Within r2SCAN, Fe$_{i}$ migration in α-quartz germanium dioxide (path: the lowest for long-range travel along one line, charge +3) (remark: not checked against measurements) is found to have a migration barrier of 0.39 eV and a migration volume (positive if pressure raises the barrier) of 3.6 Å³.
The reaction H* + Br* → HBr(g) (recombinative desorption) at the two atoms of one dimer (Ge-H and Sn-Br) on Ge(001) 2×1 surface without co-adsorbates (cell cross-section 2.56 nm² parallel to the surface) was studied in rev-vdW-DF2//r²SCAN+rVV10 (remark: not checked against measurements; other bonds change too), where its reaction energy (to the separated products) equals 1.60 eV.